Calculations on an O atom (bonded to 1 In and 2 Ga; 2.87 Å from the defect) at an O vacancy holding two H (charge +2; as one H on metal and a hydroxyl; the missing O was bonded to 2 Ga and 1 Zn; nearest metals Ga at 1.7 Å, Zn at 1.9 Å, Ga at 2.5 Å, Ga at 3.1 Å and In at 3.5 Å) in amorphous In-Ga-Zn oxide (In:Ga:Zn = 1:3:2) with r2SCAN (remark: such values missed their lab check; a learned potential made the glass) yield a nuclear quadrupole coupling constant C_Q of ¹⁷O of 5.83 MHz and an EFG tensor asymmetry of 0.35.
With r2SCAN, we obtain for the β polymorph of Ga2O3 (C2/m) with 6.3×10²⁰ tantalum atoms per cm³ in place of 1.67% of its gallium atoms (dopants: neutral and periodic, site neighbors: 6 O, lattice: undoped r2SCAN, SOC: off) (remark: the same calculation in HSE06 missed its lab check) a Fermi level relative to the valence band maximum of 3.834 eV, a shift of the absorption edge to higher energy of 0.876 eV, an optical effective mass of the conduction electrons of 0.402 m0 and a bare plasma frequency ω_p of 1.48 eV.
Calculations on a C atom (in CH3N; bonded to 3 H and N) of the adsorbed product of the step NMe2* → NMe* + CH3* (earlier: NMe2 is adsorbed alone) on bare (0001)-oriented ruthenium surface (θ = 0.99 nm⁻²) with RPBE ΔSCF on r2SCAN+rVV10 geometries (remark: not checked against measurements; the product may have lower forms) yield a core-level C 1s binding-energy shift (relative to C bonded to 3 H and N in gaseous HNMe2, after adding the adsorbate-free surface's work function) of -1.31 eV.
With DD-PBE0 on HSE06 geometries, we obtain for C in an interstitial position in Si-I (charge -1, spin 1/2, about Cs symmetry, nucleus: Si with 4 Si at 2.32 to 2.36 Å, 3.68 Å from the atom with the most spin, mean of 2 alike) an atomic spin population (Voronoi partitioning) of 0.026 electrons.